Computed values

| Compound | Functional | Remark | Hopping rate per path in the easiest direction at 25 °C [s⁻¹] | Hopping rate per path in the easiest direction at 100 °C [s⁻¹] | Hopping rate per path in the easiest direction at 250 °C [s⁻¹] | Hopping rate per path in the easiest direction at 400 °C [s⁻¹] |
|---|---|---|---|---|---|---|
| single Si adatom on α-quartz SiO2(0001) with 9.7 geminal silanols per nm² | transition-state theory on r2SCAN+rVV10 | this method missed its lab check on barriers; the adatom is only metastable, as it can react with the surface | 2100 | 220000 | 4.3e+07 | 8.1e+08 |